AMSET without the carriers' screening of phonons (r2SCAN's bands fitted to HSE06's, with spin-orbit coupling) predicts that Ag2In2Te3S (C2) has an AMSET electron drift mobility at T = 600 K of 290 cm²/Vs, a Seebeck coefficient calculated with AMSET at 600 K and an electron concentration of 10¹⁹ cm⁻³ of -137 μV K⁻¹, an AMSET-calculated n-type mobility at 600 K along the axis with the second-highest mobility of 276 cm²/Vs, an electron POP scattering rate at 600 K (undoped crystal) of 44.3 per ps, a POP share of the total electron scattering rate at 600 K (pure crystal) of 94 % and an electrical conductivity at an electron concentration of 10¹⁹ cm⁻³ and 600 K (AMSET) of 305 S/cm. AMSET without the carriers' screening of phonons (r2SCAN's bands fitted to HSE06's, with spin-orbit coupling) gives ScAgBaTe3 (No. 62) (temperature: 600, bands: hse06, carriers: electrons, doping: 19) an AMSET electron drift mobility at T = 600 K of 10 cm²/Vs, an AMSET-calculated n-type mobility at 600 K along the axis with the second-highest mobility of 7 cm²/Vs, a POP share of the total electron scattering rate at 600 K (pure crystal) of 99 %, an electron POP scattering rate at 600 K (undoped crystal) of 248.4 per ps, a μ_n from AMSET at 600 K and 10¹⁹ electrons/cm³ of 10 cm²/Vs and an electrical conductivity at an electron concentration of 10¹⁹ cm⁻³ and 600 K (AMSET) of 15 S/cm. AMSET without the carriers' screening of phonons (r2SCAN's bands fitted to HSE06's, with spin-orbit coupling) gives Ga4SnTe9 (P4) (temperature: 600, bands: hse06, carriers: electrons, doping: 19) an AMSET electron drift mobility at T = 600 K of 104 cm²/Vs, an AMSET-calculated n-type mobility at 600 K along the axis with the second-highest mobility of 86 cm²/Vs, a POP share of the total electron scattering rate at 600 K (pure crystal) of 99 %, an electron POP scattering rate at 600 K (undoped crystal) of 66.9 per ps, a μ_n from AMSET at 600 K and 10¹⁹ electrons/cm³ of 88 cm²/Vs and an electrical conductivity at an electron concentration of 10¹⁹ cm⁻³ and 600 K (AMSET) of 141 S/cm. AMSET without the carriers' screening of phonons (r2SCAN's bands fitted to HSE06's, with spin-orbit coupling) gives In2Se3 (P21) (temperature: 600, bands: hse06, carriers: electrons, doping: 19) an AMSET electron drift mobility at T = 600 K of 27 cm²/Vs, an AMSET-calculated n-type mobility at 600 K along the axis with the second-highest mobility of 26 cm²/Vs, a POP share of the total electron scattering rate at 600 K (pure crystal) of 96 %, an electron POP scattering rate at 600 K (undoped crystal) of 190.8 per ps, a μ_n from AMSET at 600 K and 10¹⁹ electrons/cm³ of 26 cm²/Vs and an electrical conductivity at an electron concentration of 10¹⁹ cm⁻³ and 600 K (AMSET) of 41 S/cm. AMSET without the carriers' screening of phonons (r2SCAN's bands fitted to HSE06's, with spin-orbit coupling) predicts that mercuric sulfide (No. 62) (temperature: 600, bands: hse06, carriers: electrons, doping: 19) has an AMSET electron drift mobility at T = 600 K of 12 cm²/Vs, an AMSET-calculated n-type mobility at 600 K along the axis with the second-highest mobility of 13 cm²/Vs, a POP share of the total electron scattering rate at 600 K (pure crystal) of 94 %, an electron POP scattering rate at 600 K (undoped crystal) of 303.0 per ps, a μ_n from AMSET at 600 K and 10¹⁹ electrons/cm³ of 11 cm²/Vs and an electrical conductivity at an electron concentration of 10¹⁹ cm⁻³ and 600 K (AMSET) of 18 S/cm. AMSET without the carriers' screening of phonons (r2SCAN's bands fitted to HSE06's, with spin-orbit coupling) gives HfCuTlTe3 (No. 62) an AMSET electron drift mobility at T = 600 K of 12 cm²/Vs, a maximum n-type power factor at 600 K (AMSET) of 9.2 μW/(cm K²), a Seebeck coefficient calculated with AMSET at 600 K and an electron concentration of 10¹⁹ cm⁻³ of -393 μV K⁻¹, a ZT at optimal n-type doping (T = 600 K, assumed κ_L) of 0.40, an AMSET-calculated n-type mobility at 600 K along the axis with the second-highest mobility of 2 cm²/Vs and an electron POP scattering rate at 600 K (undoped crystal) of 212.5 per ps. AMSET without the carriers' screening of phonons (r2SCAN's bands fitted to HSE06's, with spin-orbit coupling) predicts that CaPb4Se5 (I4/m) (temperature: 600, bands: hse06, carriers: electrons, doping: 19) has an AMSET electron drift mobility at T = 600 K of 49 cm²/Vs, an AMSET-calculated n-type mobility at 600 K along the axis with the second-highest mobility of 34 cm²/Vs, a POP share of the total electron scattering rate at 600 K (pure crystal) of 97 %, an electron POP scattering rate at 600 K (undoped crystal) of 149.2 per ps, a μ_n from AMSET at 600 K and 10¹⁹ electrons/cm³ of 47 cm²/Vs and an electrical conductivity at an electron concentration of 10¹⁹ cm⁻³ and 600 K (AMSET) of 76 S/cm. AMSET without the carriers' screening of phonons (r2SCAN's bands fitted to HSE06's, with spin-orbit coupling) gives Li5SrMgBi2Sb (R3m) an AMSET electron drift mobility at T = 600 K of 26 cm²/Vs, a maximum n-type power factor at 600 K (AMSET) of 24.3 μW/(cm K²), a Seebeck coefficient calculated with AMSET at 600 K and an electron concentration of 10¹⁹ cm⁻³ of -356 μV K⁻¹, a ZT at optimal n-type doping (T = 600 K, assumed κ_L) of 0.90, an AMSET-calculated n-type mobility at 600 K along the axis with the second-highest mobility of 37 cm²/Vs and an electron POP scattering rate at 600 K (undoped crystal) of 142.1 per ps. AMSET without the carriers' screening of phonons (r2SCAN's bands fitted to HSE06's, with spin-orbit coupling) gives thallium indium sulfide (No. 166) (temperature: 600, bands: hse06, carriers: electrons, doping: 19) an AMSET electron drift mobility at T = 600 K of 24 cm²/Vs, an AMSET-calculated n-type mobility at 600 K along the axis with the second-highest mobility of 19 cm²/Vs, a POP share of the total electron scattering rate at 600 K (pure crystal) of 95 %, an electron POP scattering rate at 600 K (undoped crystal) of 221.5 per ps, a μ_n from AMSET at 600 K and 10¹⁹ electrons/cm³ of 23 cm²/Vs and an electrical conductivity at an electron concentration of 10¹⁹ cm⁻³ and 600 K (AMSET) of 37 S/cm. AMSET without the carriers' screening of phonons (r2SCAN's bands fitted to HSE06's, with spin-orbit coupling) gives thallium bismuth diselenide (No. 166) (temperature: 600, bands: hse06, carriers: electrons, doping: 19) an AMSET electron drift mobility at T = 600 K of 92 cm²/Vs, an AMSET-calculated n-type mobility at 600 K along the axis with the second-highest mobility of 101 cm²/Vs, a POP share of the total electron scattering rate at 600 K (pure crystal) of 97 %, an electron POP scattering rate at 600 K (undoped crystal) of 103.7 per ps, a μ_n from AMSET at 600 K and 10¹⁹ electrons/cm³ of 85 cm²/Vs and an electrical conductivity at an electron concentration of 10¹⁹ cm⁻³ and 600 K (AMSET) of 138 S/cm. AMSET without the carriers' screening of phonons (r2SCAN's bands fitted to HSE06's, with spin-orbit coupling) predicts that MgAgLuTe3 (No. 160) has an AMSET electron drift mobility at T = 600 K of 17 cm²/Vs, a maximum n-type power factor at 600 K (AMSET) of 15.6 μW/(cm K²), a Seebeck coefficient calculated with AMSET at 600 K and an electron concentration of 10¹⁹ cm⁻³ of -430 μV K⁻¹, a ZT at optimal n-type doping (T = 600 K, assumed κ_L) of 0.67, an AMSET-calculated n-type mobility at 600 K along the axis with the second-highest mobility of 24 cm²/Vs and an electron POP scattering rate at 600 K (undoped crystal) of 215.8 per ps. AMSET without the carriers' screening of phonons (r2SCAN's bands fitted to HSE06's, with spin-orbit coupling) gives MgTe (F-43m) (temperature: 600, bands: hse06, carriers: electrons, doping: 19) an AMSET electron drift mobility at T = 600 K of 82 cm²/Vs, an AMSET-calculated n-type mobility at 600 K along the axis with the second-highest mobility of 82 cm²/Vs, a POP share of the total electron scattering rate at 600 K (pure crystal) of 96 %, an electron POP scattering rate at 600 K (undoped crystal) of 100.6 per ps, a μ_n from AMSET at 600 K and 10¹⁹ electrons/cm³ of 59 cm²/Vs and an electrical conductivity at an electron concentration of 10¹⁹ cm⁻³ and 600 K (AMSET) of 95 S/cm.